Computed values

## KV3O7 (space group Pmmn)
r2SCAN+U results
theoretical density: 3.08 g/cm³
energy relative to competing phases: 40 meV atom⁻¹

## Zr2AsTe2 (space group R-3m)
r2SCAN+D4 results
theoretical density: 6.42 g/cm³
energy relative to competing phases: -16 meV atom⁻¹
density of states at the Fermi level: 0.34 per eV per atom